Computed values

1. Rh(111) (clean surface), surface Rh atom (bonded to H and 9 Rh; 0.1 Å above the adsorbate-free surface's top heavy atom) beside intact adsorbed SiMe3(NHSiMe3), coverage 1.01 per nm²: RPBE ΔSCF on r2SCAN+rVV10 geometries (remark: its lab check passed, but had no case like this; at best metastable, as a reacted form is lower) Rh 3d5/2 XPS peak position on a Fermi-referenced binding-energy scale calibrated with one measured line 306.86 eV, rhodium 3d5/2 core-electron binding energy shift (ΔCEBE) from the same level in the substrate -0.36 eV